HSE06 predicts that boron incorporated on the selenium sublattice in antimonselite (antimony selenide) (Wyckoff 4c, CN = 5 (Sb), d_avg = 3.00 Å) has a r_min(B–Se), charge state q = +5 of 1.90 Å, an off-centre displacement of the B atom at charge +5 of 3.18 Å, a r_min(B–Se), charge state q = +3 of 2.03 Å, an off-centre displacement of the B atom at charge +3 of 2.52 Å, a r_min(B–Se), charge state q = +1 of 2.02 Å and an off-centre displacement of the B atom at charge +1 of 2.94 Å.